Computed values

We ran DFT-r2SCAN on AlTe (space group C2/m) (on the lattice of GaTe) and found that its m$_{h}$* (harmonic average over directions) is 0.550 m₀. We ran DFT-r2SCAN on PtZn$_{2}$Ag$_{2}$ (space group Cm, monoclinic) and found that its ρ is 11.72 g/cm3, its average nearest-neighbor distance is 2.608 Å, its a is 7.599 Å, its b-axis lattice constant is 4.388 Å, its lattice parameter c is 5.252 Å and its β (conventional cell) is 118.8 deg. When FeAlSn (space group I4mm, tetragonal) is calculated with DFT-r2SCAN, the average volume per atom is 15.4 Å^3/atom. When Pb3ZnSTe3 (space group R3m) (on the lattice of Cd3ZnSTe3) is calculated with r2SCANh (remark: doubtful: a control may not isolate what it is meant to, or may not be quite as described), the calculated bandgap is 1.04 eV. We ran rev-vdW-DF2 on CdI2-type vanadium(IV) telluride (FM state) and found that its net spin moment is 0.25 μB/atom. We ran DFT-PBEsol on Au$_{2}$CdGeS$_{4}$ (space group Pmn2$_{1}$, orthorhombic) (+0.8% (100) biaxial strain) and found that its average volume per atom is 22.3 Å^3/atom. We ran PET-OMat-S+D3(BJ) (machine-learned potential) on Ag2HfTeO6 (space group Fm-3m) and found that its lowest q = 0 optical phonon frequency ν$_{opt}$ (minus sign if imaginary) is -170.9 cm^-1. We ran optB88-vdW on tungsten tetrachloride oxide (WOCl$_{4}$) (space group I4, tetragonal) and found that its C33 is 81.75 GPa, its C44 is 11.78 GPa and its VRH Poisson's ratio is 0.230. We ran DFT-HSE06 on MgLaNi$_{2}$Ga$_{2}$ (space group P-3m1, trigonal) (+1.6% (0001) biaxial strain) and found that its calculated bandgap is 0.00 eV. When Cd2Pb6TeSSe6 (space group I4mm, No. 107) is calculated with DFT-r2SCAN, the E$_{f}$ is -0.60 eV atom⁻¹. We ran DFT (LDA) on Sc$_{2}$Hf$_{5}$ZrN$_{8}$ (space group I4/mmm, tetragonal) and found that its calculated bandgap is 0.00 eV. When Li$_{2}$MgGeTe$_{4}$ (space group I-4, tetragonal) is calculated with BEEF-vdW, the m$_{h}$* (harmonic average over directions) is 0.415 m₀.